Computed values

## Al$_{2}$SiO$_{5}$ layer on the (0001) surface of GaN, Ga atom (bonded to 1 O at 1.91 Å and 3 N at 1.92 to 1.96 Å; bonded to the added O; 1.6 Å into the GaN from the interface at the N face (000-1) of GaN) at an N dangling bond (backed by three Ga) with O in place of the N (charge 0; 1.2 Å into the GaN from the interface at the N face (000-1) of GaN) in a stack
r2SCAN ΔSCF on HSE06 geometries results
remark: atoms' shifts narrowly missed their lab check; one small model of the interface
Ga 2p BE shift (reference: mean line position inside defect-free GaN): 0.33 eV

## gas-phase reaction HfCpCl3 → HfCpCl2 + Cl
a collision-limit estimate on r2SCAN-D4//PBE0-D3(BJ) with Lindemann falloff results
remark: not checked against measurements
common logarithm of an upper bound to k in s⁻¹ at 300 °C, N$_{2}$ bath gas at 100 Pa: -27.9

## perovskite (SrZrO$_{3}$)_8 cell with N occupying 2 of the O positions and 1 more left vacant, stress-free P1 cell, most stable ordering found, pseudocubic frame with a ≤ b ≤ c
LDA results
remark: the same calculation in r2SCAN+rVV10 missed its lab check; the cell is polar, so this may be a frozen ferroelectric's response
soft-mode frequency ω$_{s}$ in the a direction: 36 cm-1
frequency of the b-polarised soft phonon: 101 cm-1
frequency of the soft mode polarized along c: 36 cm-1
soft-mode share of the a-axis lattice permittivity: 0.09
b-axis soft-mode contribution normalized to the b-axis ionic dielectric constant: 0.06
ratio of the soft-mode dielectric strength to the ionic permittivity along c: 0.21

## C-type (bixbyite) In$_{2}$O$_{3}$(111) without adsorbates, C atom (bonded to 3 H and N; one of 8 alike) of intact adsorbed Hf(NMe2)4, adsorption density 0.56 nm⁻²
HSE06 ΔSCF on r2SCAN+rVV10 geometries results
remark: not checked against measurements
core-level shift of C 1s, referenced to C bonded to 3 H and N in isolated Hf(NMe2)4, mean of 8 such atoms: -0.10 eV

## single Co adatom on a (1×1) Co monolayer on Ru(0001)
PBEsol results
remark: not checked against measurements; it's partly embedded in the top layer; the added element's arrangement is assumed
adatom–substrate atom exchange barrier: 0.417 eV

## monoclinic-phase ZrO$_{2}$(-111) after hydroxylation, with 2.3 nm⁻² terminal OH, 2.3 nm⁻² bridging OH and 2.3 nm⁻² H$_{2}$O, etch step HBr(g) → Br (on 1 Zr) + H (on 1 O) (HBr splitting its H-Br bond, starting over Zr and O), supercell cross-section 1.33 nm²
r2SCAN+rVV10 results
remark: charges from the smooth valence density
combined Bader charge at the saddle point of the atoms originally in the gas phase: 0.03 e
total QTAIM charge of the gas-derived atoms with the reaction products adsorbed: -0.05 e

## SiO$_{2}$(101) (α-cristobalite, 4.9 single silanols/nm²), band of the O-H stretch of weakly hydrogen-bonded OH bonded to Si (the higher in wavenumber of 2 such; 2 modes per cell) at the reacting site before the step Hf-O-H* + HfCl4 → Hf-O-HfCl3* + HCl (earlier: HfCl4 binds at O-H and loses Cl as HCl, then H2O replaces the grafted group's Cl with OH, releasing HCl (three times)), supercell cross-section 1.6 nm²
rev-vdW-DF2 results
remark: such values missed their lab check in r2SCAN+rVV10
intensity-weighted average harmonic wavenumber: 3623 cm-1

## fluorinated α-Al$_{2}$O$_{3}$(0001) with 10.2 F/nm², ligand transfer F* + Sn(acac)2 → acac* + SnF(acac), which hands acac to a top Al atom (originally bonded to 2 O and 2 F), 1.37 nm^2 surface supercell
RPBE//r2SCAN+rVV10 results
remark: not checked against measurements; the starting site has a lower form
energy of the most strongly bound state found relative to the separated reactants: -1.52 eV
ΔE$_{rxn}$ from the most strongly bound state found to the separated products: 0.53 eV

## aqueous equilibrium [Au(SO4)(H2O)]⁻ + SO4²⁻ ⇌ [Au(SO4)2]³⁻ + H2O, ligand, in any protonation state: sulfate
PBE0-D3(BJ)/SMD//B3LYP-D4 with no outer waters results
remark: the same calculation in ωB97M-V/SMD missed its lab check; the method's mean absolute error on like measurements is 10.0 log units
lg K for complex formation at 25 °C: 6.0

## gaseous Co(CF3)(CO)4, name: tetracarbonyl(trifluoromethyl)cobalt
ωB97M-V//ωB97X-D3(BJ) results
E(cation, optimized) − E(cation, neutral geometry): -0.88 eV
anion relaxation energy (E$_{relaxed}$ − E$_{neutral}$ geometry): -0.70 eV

## Zn_6 on monolayer h-BN, adsorbed without reacting with the surface
HSE06+D3(BJ)//r2SCAN+rVV10 results
remark: the same calculation in r2SCAN+rVV10 missed its lab check; a larger cell may hold a lower, longer shape
energy of the heaped or upright form relative to the flat-lying form: -0.16 eV

## β-Si$_{3}$N$_{4}$(0001) slab with 6.0 NH$_{2}$ and 6.0 NH surface sites per nm², reaction N-H* + TiBr4 → N-TiBr3* + HBr (first ligand exchange), slab area 1.50 nm² per cell
r2SCAN+rVV10 results
remark: this method missed its lab check on barriers; a lower path may exist
forward barrier relative to an intermediate: 0.89 eV
E$_{TS}$ relative to the separated reactants: -0.06 eV
E$_{a}$,rev from an intermediate: 0.24 eV
overall barrier E$_{b}$ (biggest climb from any state to a downstream state, up to and including desorption): 0.93 eV